Computed values

According to PBEsol, Al6WO12 (space group R-3) has a frequency of the lowest Γ-point optical mode (negative values denote imaginary frequencies) of 189.5 cm^-1, an average ε∞ of 4.305, a n∞ (orientational average) of 2.075 and an extraordinary minus ordinary refractive index of -0.040.